Within GGA-PBE, HfB2 [Cmmm] is found to have an average DOS within approximately ±0.4 eV of the Fermi level of 0.093 states/eV per atom, a ħω_p (directional average) of 4.673 eV and a directionally averaged resistivity–mean free path product of 21.88 10⁻¹⁶ Ω m².
Co3Ta [R-3m] was studied in GGA-PBEsol, where its average DOS within approximately ±0.4 eV of the Fermi level equals 1.080 states/eV per atom.